Simulation summary

MnPdAgIn [F-43m] was studied in GGA-PBEsol (remark: without LO-TO splitting), where its highest phonon wavenumber at q = 0 (without LO–TO splitting) equals 178 cm⁻¹.